Computed values

Ca2H3F in Pmc2_1 was studied in DFT (PBEsol), where its average electron effective mass equals 1.50 m₀.
Within r2SCAN meta-GGA, Cu2Sb-type manganese aluminum germanide is found to have a bulk elastic modulus of 111 GPa.
The point defect Zn_Au in RbKAuAs in Ama2 (1 out of 8) was studied in r2SCAN+rVV10 (remark: doubtful), where its net spin magnetisation per cell equals 0.250 μB and its max. atomic spin moment ms equals 0.013 μB.
The point defect Zn_Mg^0 in Mg2ZnIn8 in P4/mmm (simulation box of 33 atoms) was studied in N12, where its DOS near EF (about ±0.4 eV) equals 0.437 states/eV per atom.
Within HSE06 hybrid DFT, the point defect v_Zn^0 in SrIrZnO5 in C2/c (32-atom host supercell, chemical potentials taken from the elemental phases) (remark: doubtful: it includes the strain energy of another functional's geometry) is found to have a formation energy of 5.3 eV.
Within HSE06 hybrid DFT, the (100) surface of SrMgSi in Pnma (15.5 Å film) is found to have a conduction band minimum below the vacuum level of 4.1 eV.
Within HSE06 hybrid DFT, the (100) surface of Pd5Te in Cmmm (8.1 Å thick) is found to have a work function of 4.9 eV.
Within HSE06 hybrid DFT, the (100) surface of Au6AgIn2 in P42/mnm (17.8 Å film) (remark: doubtful: it includes the strain energy of another functional's geometry) is found to have a γ_surf of 1.0 J/m^2.
The point defect Ir_Mg in güggenite (MgCu2O3) (1 out of 8) was studied in r2SCAN meta-GGA, where its cell length a equals 4.042 Å, its unit cell dimension b equals 9.426 Å, its unit cell dimension c equals 3.172 Å, its average distance from the dopant site to its 6 nearest neighbors equals 2.066 Å and its ΔV_atom/V_atom equals 1.134 %.
Within B3PW91, tungsten sulfoselenide (WSeS) in Cm (remark: doubtful: it includes the strain energy of another functional's geometry) is found to have an E_mix (ref. WS2 and WSe2, both R3m) of -0.921 meV atom⁻¹.
Within DFT (PBEsol), the (100) surface of LaFeCN in P4/nmm (7.2 Å thick) is found to have a γ_surf of 1.9 J/m^2.
The point defect Cd_Sn in Ti5Sn3 in P6_3/mcm (1 out of 12) was studied in HSE06 hybrid DFT, where its DOS near EF (about ±0.4 eV) equals 0.506 states/eV per atom.
Within r2SCAN meta-GGA, the (110) surface of Mg3La4Y in P4/mmm (10.9 Å thick) is found to have a γ_surf of 0.8 J/m^2.
Within BEEF-vdW, Ga substituting for Zn (site 5 of 5) in Mg3Zn5S5Te3 in P3m1 (1 in 15) (remark: doubtful: it includes the strain energy of another functional's geometry) is found to have an energy of substitution of 1.0 eV.
Within r2SCAN meta-GGA, a neutral H interstitial in Ba2Pd3AgSb4 in P-4m2 (30-atom cell, from the pure elements) is found to have a formation energy of 0.3 eV.
The (0001) surface of nickel(II) selenide (NiSe) in P6_3/m (5.6 Å thick) was studied in r2SCAN+rVV10, where its γ_surf equals 0.6 J/m^2.
Within r2SCAN meta-GGA, the point defect Ga_P^0 (site 4 of 7) in Ga5Al2P7 in Cm (simulation box of 42 atoms) is found to have an average displacement of first-nearest-neighbor atoms away from the defect site of 0.086 Å and a largest host-atom relaxation distance of 0.120 Å.
Within HSE06 hybrid DFT, the point defect Cd_Mg^0 in Mg2Cd2S3Se in Cmmm (simulation box of 32 atoms) is found to have a computed maximum gap around the Fermi energy of 0.965 eV and a computed HOMO-LUMO energy gap ΔEHL of 0.965 eV.
A film with its surfaces parallel to the (010) planes of Ni5Al (roughly 11 Å in thickness, a {110} face of the cubic parent, outermost nickel substituted with cobalt) was studied in HSE06 hybrid DFT (remark: doubtful), where its work function equals 4.3 eV.
Within N12, the (10-10) surface of Sc4IrCu2Zn in R-3m (5.3 Å thick) is found to have a work function of 3.1 eV.
The (010) surface of Sr3RuC4 in C2/m (3.7 Å thick) was studied in r2SCAN+SOC, where its conduction band minimum below the vacuum level equals 1.6 eV.
Within r2SCAN meta-GGA, MgIn2P2 in P63/mmc is found to have a formation energy of -0.4 eV per atom.
Ni6Zn2Ge in P-62m was studied in DFT (PBEsol), where its elastic stiffness coefficient c33 equals 285.7 GPa, its elastic stiffness coefficient c44 equals 57.83 GPa, its ν_VRH equals 0.343, its aggregate compressional wave velocity VP equals 5.550 km s⁻¹, its polycrystalline transverse sound velocity equals 2.716 km s⁻¹ and its elastic Debye temperature θD equals 405.2 K.
Within r2SCAN+SOC, Cs substituting for Ba in BaIrGe in P213 (1 in 8) is found to have an energy of substitution of 2.2 eV.
The point defect S_O (4-fold site) in Bi3InO6 in R-3 (1 out of 24) was studied in r2SCAN meta-GGA, where its cell length a equals 10.45 Å, its unit cell dimension c equals 10.87 Å, its average distance from the dopant site to its 4 nearest neighbors equals 2.725 Å and its ΔV_atom/V_atom equals 2.743 %.
The point defect Rh_Bi in rhombohedral BiAlO3 (1 out of 8) was studied in DFT-LDA (remark: doubtful: it includes the strain energy of another functional's geometry), where its energy of substitution equals 3.3 eV.
Within DFT (PBEsol), a neutral Se-on-In antisite (5-fold site) in In3Se2 in Fdd2 (30-atom cell) is found to have an average displacement of first-nearest-neighbor atoms away from the defect site of 0.318 Å and a largest host-atom relaxation distance of 1.498 Å.
Within r2SCAN meta-GGA, Pd substituting for Ru in Ti2TaRu4Al in P4/mmm (1 in 16) is found to have a DOS near EF (about ±0.4 eV) of 0.300 states/eV per atom.
Within DFT-LDA, the (111) surface of dinickel silicide (Ni2Si) in Fm-3m (12.1 Å thick) (remark: doubtful: it includes the strain energy of another functional's geometry) is found to have a γ_surf of 1.7 J/m^2.
The point defect La_Ir^0 in SrLaIr in P3m1 (27-atom host supercell, chemical potentials taken from the elemental phases) was studied in r2SCAN meta-GGA, where its formation energy equals 2.1 eV.
The (010) surface of In2Al2PSb3 in Cm (6.6 Å film) was studied in DFT-LDA, where its ionization energy equals 5.1 eV.
The (010) surface of NiWO4 in P2/c (11.2 Å film) was studied in MACE-MPA-0 (machine-learned potential) (remark: not the ground state), where its γ_surf equals 1.1 J/m^2.